First-principles data

Formula  Space group  Case  Theory  Remark  Result
the gas-phase ligand exchange AlH(CH3)2 + BCl3 → AlH(CH3)Cl + BCl2CH3  -  -  ωB97M-V//ωB97X-D3(BJ)  not checked against measurements  activation enthalpy at 298 K relative to the separated reactants on the singlet surface 2.1 kJ mol⁻¹
isolated Ge⁰–Se⁰ atom pair  -  lowest unrestricted SCF solution located  scalar-relativistic r2SCAN  -  S² expectation value at an internuclear distance of 0.6 Å 2.04; S² expectation value at an internuclear distance of 0.7 Å 0.00; S² expectation value at an internuclear distance of 0.8 Å 0.00; S² expectation value at an internuclear distance of 0.9 Å 0.00; S² expectation value at an internuclear distance of 1 Å 0.00; S² expectation value at an internuclear distance of 1.1 Å 0.00
amorphous In-Ga-Zn oxide (In:Ga:Zn = 4:1:1)  -  O atom (bonded to 3 In and 1 Zn; 2.58 Å from the defect) at an O vacancy holding one H (charge -1; as H on metal; the missing O was bonded to 3 In and 1 Zn; nearest metals Zn at 1.6 Å, In at 2.1 Å, In at 2.2 Å, In at 3.6 Å and In at 3.7 Å)  r2SCAN meta-GGA  such values missed their lab check; a learned potential made the glass; it may ionize in a larger cell; metals trap two of the electrons, and in HSE06 such forms are almost never as stable as charge +1; includes a lasting rearrangement of the glass  ¹⁷O quadrupole coupling C_Q (eQV_zz/h) 3.03 MHz; asymmetry ηQ of the quadrupole coupling tensor 0.66
product complex of the gas-phase ligand exchange Ru(Me-amd)2(CO)2 + BH3 → RuH(Me-amd)(CO)2 + BH2N(C(CH3)(NCH3))(CH3)  -  singlet; Me-amd: N,N'-dimethylacetamidinate  ωB97X-D3(BJ)  -  bond order (Mayer) of the additional N···B bonding interaction between the reactants 0.90; Hirshfeld charge of the first reactant fragment 0.23 e
Ni-site P at the (110) twin boundary in NiSi (MnP structure type)  -  solute swapped for a Ni atom 1.3 Å from the plane of the boundary, one per 0.68 nm² of boundary area  r2SCAN meta-GGA  not checked against measurements  segregation energy E_seg (zero: solute substituting in bulk NiSi, negative: bound) -0.22 eV
clean (100) facet of TiN  -  ordered monolayer of the carboxylic acid C13H26O2 (R-COOH → RCOO* + ½ H2, R = dodecyl), Γ = 3.2 molecules nm⁻², 2/cell  rev-vdW-DF2  this kind of calculation missed its lab check  monolayer thickness (top atom of the uncoated surface to top atom of the molecules, excluding H) 11.3 Å
e + Si2H3 → H + SiHSiH+ + 2e (dissociative ionization, gas phase)  -  parent molecule: disilenyl radical  PBE0-D3(BJ)//ωB97X-D3(BJ)  not checked against measurements  thermodynamic threshold energy at 0 K 10.15 eV
magnesium- and titanium-codoped wurtzite GaN, with 8.33% and 8.33% of cation sites occupied, respectively  -  σ = 0, monodomain, single SQS configuration, Ga40Mg4Ti4N48  HSE06 hybrid DFT  the same calculation in r2SCAN+rVV10 missed its lab check  piezo coefficient d33 3.8 pm/V; piezo coefficient d31 -1.7 pm/V; piezo coefficient d15 -2.7 pm/V; clamped-film piezoelectric coefficient d33,f along c 2.75 pm/V
a-InGaZnO (In:Ga:Zn = 3:1:2)  -  In atom (bonded to 5 O at 2.08 to 2.16 Å), quenched structure 7, no defects  LAK on r2SCAN geometries  such values missed their lab check, which had only other elements; a learned potential made the glass  indium-115 quadrupolar coupling C_Q 203 MHz
MgO  Fm-3m, cubic  substitutional Fe on the Mg site, charge state +1, 5 unpaired electrons, free-carrier scattering neglected, defect concentration 1 × 10²⁰ cm⁻³  PBEsol (partly with r2SCAN force constants) + T-matrix and Boltzmann transport  the same calculation in r2SCAN missed its lab check on dopants that give free carriers; the defect's scattering is probably a little low; leaves out scattering by the defect's spin or reorientation  mean phonon-defect scattering rate τ⁻¹ at 2 THz from the force-constant perturbation VK alone 0.028 ns⁻¹; mean phonon-defect scattering rate τ⁻¹ at 3 THz from the force-constant perturbation VK alone 0.12 ns⁻¹; mean phonon-defect scattering rate τ⁻¹ at 4 THz from the force-constant perturbation VK alone 0.28 ns⁻¹; mean phonon-defect scattering rate τ⁻¹ at 6 THz from the force-constant perturbation VK alone 2.0 ns⁻¹; mean phonon-defect scattering rate τ⁻¹ at 8 THz from the force-constant perturbation VK alone 36 ns⁻¹; mean phonon-defect scattering rate τ⁻¹ at 12 THz from the force-constant perturbation VK alone 82 ns⁻¹
acid-hydrolytic rupture of the Si–N linkage of Si(NH2)2F-NHSiH3 (a molecular model of silicon nitride) by H3O⁺ in aqueous media  -  associative pathway, 6 additional explicit waters, etchant concentration 1 mol/L  B3LYP-D4/C-PCM  this method missed its lab check; probably overstates the barrier, as another protonated group would leave first; ωB97M-V's Si-N barriers are far below those from measured etch rates  free-energy increase ΔG at 25 °C between the two states identified by ωB97M-V as setting the barrier 26.1 kJ mol⁻¹
clean Au(111)  -  ordered monolayer of the thiol C12H26S (R-SH → RS* + ½ H2, R = dodecyl), Γ = 5.49 molecules nm⁻², 2/cell  rev-vdW-DF2  not checked against measurements; without the metal adatoms that real thiolates bind; without the herringbone reconstruction  monolayer formation energy per molecule from the uncoated substrate and the vapor (negative values favorable) -1.35 eV; grafting energy per unit area from the vapour onto the ungrafted surface (negative = favourable) -7.4 eV/nm²
hydroxylated α-cristobalite SiO2(101) (single silanols, 4.9 OH/nm²)  -  band of the Si-O stretch of OH bonded to Hf and Si (mixed with the motion of the slab's own bonds; one mode per cell) at the reacting site before the step O-HfCl3* + N2H4 → O-HfCl2(NHNH2)* + HCl (earlier: HfCl4 binds at O-H and loses Cl as HCl), simulation cell of 1.6 nm²  GGA-PBEsol  -  ⟨d⟩ of the stretching bonds 1.685 Å
Mo(321) with adsorbed MoOBr3  -  -  detailed balance with unit sticking on r2SCAN+rVV10//rev-vdW-DF2  the same calculation in rev-vdW-DF2 missed its lab check on binding energies; some starts fell apart, so it may be short-lived  desorption rate constant at 200 °C, log10(k/s⁻¹) -58.7; desorption rate constant at 300 °C, log10(k/s⁻¹) -45.2; desorption rate constant at 400 °C, log10(k/s⁻¹) -35.7
Si  Fd-3m, cubic  In substituting for Si at the (111) coherent twin boundary, q = 0, impurity together with the carrier it contributes, as at high dopant concentration  PBEsol on rescaled r2SCAN geometries (VASP)  not checked against measurements  E_seg at the site nearest the fault plane, negative for binding -0.099 eV
gaseous TaBr4  -  name: tantalum tetrabromide  ωB97X-D3(BJ)  -  stockholder (Hirshfeld) charge on Ta 0.42 e; Hirshfeld partial charge on each bromine atom -0.11 e; spin population (Hirshfeld) of the tantalum atom 0.77; Hirshfeld spin on each Br 0.06